Cs2ZnF5 (P4/mmm), +1% biaxial strain in the (001) plane by MS-PBEl (remark: doubtful: the average over energy may be far from the value at the Fermi level itself, and can even change the other way) -> density of electronic states g(E) within roughly 0.2 eV on either side of the Fermi level 0.891 states/eV per atom